First-principles data

With r2SCAN+rVV10, we obtain for ZnHg2Br6 (C2/c) a calculated energy band gap of 2.33 eV.